CsMgAsO4·6H2O (F-43m) was studied in r2SCAN with spin–orbit coupling, where its valence-band spin-splitting energy equals 0.00 meV and its spin-orbit-induced spin splitting in the conduction band equals 0.00 meV.
Within r2SCAN, Zr2TiNi3PdAs4 (Pm) is found to have an electric field gradient Vzz at Ti of -2.20 ×10²¹ V/m², a titanium electric field gradient (EFG) asymmetry parameter of 0.10, a Ti quadrupolar coupling magnitude of 13.1 MHz and a highest nuclear quadrupole resonance frequency of titanium of 2.81 MHz.
The 119Sn Mössbauer parameters of ScPd4Sn (#12) was studied in r2SCAN, where its Sn IS vs. CaSnO3 or SnO2 equals 1.54 mm/s, its electric quadrupole splitting at the tin nucleus equals 0.61 mm/s, its electric field gradient Vzz at Sn equals -7.17 ×10²¹ V/m² and its tin electric field gradient (EFG) asymmetry parameter equals 0.37.
Within r2SCAN, the 189Os Mössbauer parameters of Rb3OsH7 (#42) is found to have an Os Mössbauer isomer shift with respect to the ¹⁸⁹Ir source of 0.10 mm/s.